Relaxed structures from a DFT study of these cases:
- the reaction Al* + N2H4(g) → Al(N2H4)* at a top Al atom (originally bonded to 3 F and 3 O) on fluorinated α-Al2O3(0001), with 10.2 F per nm²
- the reaction Al(N2H4)* + 3 F* → Al vacancy + AlF3(N2H4)(g) at a top Al atom (originally bonded to 3 F and 3 O) on fluorinated α-Al2O3(0001), with 10.2 F per nm²
- the reaction Al* + 3 F* → Al vacancy + AlF3(g) at a top Al atom (originally bonded to 3 F and 3 O) on fluorinated α-Al2O3(0001), with 10.2 F per nm²
- the reaction Al* + 3 F* + N2H4(g) → Al vacancy + AlF3(N2H4)(g) at a top Al atom (originally bonded to 3 F and 3 O) on fluorinated α-Al2O3(0001), with 10.2 F per nm²
- a top Al atom (originally bonded to 3 F and 3 O) carrying 1 N2H4 on fluorinated α-Al2O3(0001), with 10.2 F per nm²

They can include metastable forms and reference structures, such as a clean host or a free molecule. Learned potentials proposed many of the starting structures, and made any amorphous part.

A slab (Al56F28H4N2O70), relaxed in r2SCAN+rVV10 with the first 42 atoms held:
160
Lattice="12.5758 0 0 -6.2879 10.891 0 0 0 30" pbc="T T F"
F 8.126 1.446 6.001
F 3.639 3.002 6.001
F -0.848 4.56 6
F 7.23 6.113 6.001
F 2.74 7.672 6
F -1.755 9.225 6
F 6.331 10.783 6
Al 0.031 0.167 7.603
Al 8.114 1.724 7.604
Al 3.624 3.28 7.603
Al -0.867 4.836 7.604
Al 7.217 6.391 7.604
Al 2.726 7.947 7.604
Al -1.766 9.503 7.603
F 8.436 0.029 8.319
F 3.944 1.584 8.319
F -0.547 3.14 8.318
F 7.538 4.697 8.318
F 3.046 6.253 8.318
F -1.445 7.808 8.318
F 6.639 9.364 8.318
O 11.106 0.622 8.385
O 1.325 1.072 8.357
O 6.614 2.178 8.385
O 9.409 2.628 8.357
O 2.123 3.734 8.385
O 4.918 4.184 8.357
O -2.368 5.29 8.385
O 0.427 5.74 8.357
O 5.716 6.846 8.385
O -4.065 7.295 8.357
O 1.225 8.402 8.385
O 4.02 8.852 8.357
O -3.267 9.957 8.384
O -0.472 10.407 8.357
Al 5.508 1.033 9.221
Al 1.017 2.589 9.221
Al 9.102 4.145 9.221
Al 4.61 5.701 9.221
Al 0.118 7.257 9.221
Al -4.372 8.813 9.221
Al 3.712 10.369 9.221
Al 2.672 0.476 9.541
Al 10.751 2.032 9.535
Al 6.249 3.583 9.545
Al -2.726 6.693 9.538
Al 5.358 8.246 9.538
Al 0.868 9.805 9.539
Al 1.764 5.133 9.552
O 4.301 0.104 10.471
O 6.816 0.519 10.488
O 9.616 0.904 10.47
O -0.202 1.67 10.465
O 2.324 2.083 10.492
O 5.124 2.452 10.476
O 7.876 3.23 10.452
O 10.414 3.644 10.484
O 0.624 4.01 10.484
O 3.383 4.779 10.467
O 5.912 5.199 10.472
O 8.714 5.573 10.471
O -1.108 6.336 10.47
O 1.419 6.752 10.489
O 4.218 7.126 10.467
O 6.987 7.892 10.46
O -3.062 8.305 10.482
O -0.265 8.683 10.476
O 2.497 9.44 10.466
O 5.019 9.863 10.486
O -4.749 10.241 10.466
Al 0.03 0.015 11.277
Al 8.084 1.576 11.283
Al 3.61 3.124 11.33
Al -0.892 4.687 11.313
Al 7.183 6.231 11.295
Al 2.711 7.775 11.3
Al -1.778 9.343 11.286
Al 5.387 1.044 11.847
Al 0.902 2.605 11.837
Al 8.936 4.187 11.81
Al 4.463 5.691 11.827
Al -0.006 7.238 11.824
Al -4.484 8.796 11.809
Al 3.59 10.353 11.792
O 8.385 0.142 12.633
O 11.197 0.505 12.613
O 9.17 2.535 12.586
O 4.696 4.058 12.624
O 7.426 4.811 12.636
O 0.199 5.593 12.637
O 5.765 6.742 12.612
O 8.306 7.152 12.631
O 1.284 8.298 12.634
O 3.801 8.711 12.65
O 6.582 9.473 12.622
O -3.187 9.843 12.611
O 1.082 0.957 12.664
O 3.873 1.67 12.65
O 6.696 2.045 12.653
O -0.632 3.211 12.693
O 2.189 3.601 12.663
O -2.312 5.133 12.675
O 2.955 6.359 12.668
O -1.51 7.907 12.66
O -0.67 10.278 12.705
Al 10.714 2.092 13.394
Al 2.711 0.545 13.531
Al 5.452 8.326 13.544
Al 0.97 9.899 13.524
Al 6.276 3.672 13.645
Al -2.667 6.769 13.615
Al 1.807 5.194 13.661
Al 8.046 1.627 13.899
Al -0.954 4.648 13.94
Al 7.097 6.236 13.881
Al 2.6 7.772 13.897
Al -1.872 9.307 13.876
Al 6.221 10.849 13.879
Al 3.533 3.103 13.954
F 7.019 0.401 14.708
O 9.672 1.118 14.682
F 5.1 2.735 14.72
O 7.692 3.144 14.749
F 8.667 5.679 14.716
O 6.796 7.773 14.723
O -3.005 8.226 14.736
O 5.087 9.712 14.692
F -2.234 10.793 14.717
O 2.5 1.913 14.772
F 0.577 4.267 14.772
O 3.189 4.65 14.782
O 5.991 5.149 14.756
O -1.321 6.185 14.774
O 1.478 6.687 14.753
F 4.152 7.244 14.82
F -0.33 8.826 14.835
O 2.286 9.319 14.785
O 10.527 3.456 14.887
O -4.815 10.504 14.871
O -0.379 1.404 15.077
Al 3.599 10.33 15.287
Al 4.48 5.548 15.519
Al -0.034 7.104 15.51
Al -4.528 8.77 15.457
Al 8.909 3.985 15.683
Al 1.296 1.217 15.758
Al 10.73 1.948 16.079
F 10.397 0.211 16.807
F 9.175 2.492 16.776
F 9.177 4.947 17.016
F 4.448 5.793 17.139
F -0.041 7.293 17.136
F -4.557 8.937 17.096
F 1.243 1.413 17.395
N -1.02 2.876 17.616
H -0.029 3.098 17.558
H -1.501 3.774 17.727
H -0.576 1.38 18.856
N -1.163 2.208 18.919
H 10.45 1.884 18.957
